Simulation summary

With PBE0-D3(BJ) on r2SCAN+rVV10 geometries, we obtain for the reaction Si-N + H2O → Si-OH + H-N of one molecule with one Si-N bond in amorphous SiCN:H dielectric whose H atomic fraction is 21% (represented by Si₄₆N₃₂C₂₆H₂₈) (cleavage of one typical 1.79 Å bond between the attacked Si (bonded to 3 N, 1 C) and N (bonded to 3 Si, at 116° and 120° to the cleaved bond)) (remark: the glass is a bond-switching model; this glass's gap and easiest reactions may be those of defects; the attacked bond doesn't fully break) a computed gap of the cell at Γ (in the product) of 4.68 eV.
With DD-PBE0 on HSE06 geometries, we obtain for a vacancy (VGe) in diamond-cubic germanium [Fd3̄m] (at the measured lattice, charge -1, spin 1/2, about Cs symmetry, nucleus: Ge with 4 Ge at 2.46 to 2.53 Å, 5.75 Å from the atom with the most spin) (remark: probably depends on the cell's size; sensitive to the k-mesh) a net spin on the atom (in its Voronoi cell) of 0.028 electrons.